According to DFT-PBEsol, In2GaN3 in I4/mmm (on the lattice of Sc2GaN3) has a Debye characteristic temperature from elastic data of 605.2 K.
According to DFT-PBEsol, ordered Ge2.5Si0.5N4 in I-4, tetragonal has a Debye characteristic temperature from elastic data of 660.3 K.
At the DFT-PBEsol level, MgHgS2 in P-4m2 shows a Debye characteristic temperature from elastic data of 212.5 K.
At the WC level, PdMg in P4/mmm shows a Debye characteristic temperature from elastic data of 305.7 K.